DFT results

Within r2SCAN, ZrRe47 (P-62m) is found to have an E_form of 0.02 eV/atom. Within r2SCAN, tetragonal ZnV4Ge3 (#140) is found to have an E_form of -0.30 eV/atom. orthorhombic Tl3SbTeS2 (#19) was studied in HSE06+D3, where its E_form equals -0.31 eV/atom. orthorhombic MoLiNaO4 (#62) was studied in r2SCAN, where its E_form equals -2.22 eV/atom. Within r²SCAN+rVV10, hexagonal CuCaSb (#194) is found to have an E_form of -0.79 eV/atom. orthorhombic niobium dioxide fluoride (#38) was studied in r²SCAN+rVV10, where its E_form equals -2.97 eV/atom. Within r2SCAN, hexagonal AlTa3Ti2C4 (#187) is found to have an E_form of -0.78 eV/atom. Within r2SCAN, tetragonal Ni2YAs2 (#129) is found to have an E_form of -0.85 eV/atom.